First-principles data

At the HSE06 hybrid DFT level, a B(Si) center in 3C-SiC [F-43m] (defect charge of -1) shows an interatomic separation r(B-C) for the 4 C atoms closest to B of 1.76 angstrom and a B–C stretching force constant for the 4 nearest C neighbors of 3.1 eV/Å².